DFT results

InAlO3 [R32] by PBE+D3(BJ) → volume 11 Å³ per atom
rhombohedral SrSnF4 [R-3m], oxygen substitutional on fluorine (OF) (next to 3 Sn and 1 Sr), 1 out of 16 by PBEsol+D3(BJ) → net spin moment of the cell 1 μB, largest spin moment on one atom 0.229 μB
tetragonal Ba4TiFeTa2O12 [I4/mmm] by DFT (r2SCAN) → formation energy -3.2 eV per atom
trigonal FePtNi(11-20) slab [P3m1], 5.3-Å-thick slab by DFT (PBE) → work function 4.7 eV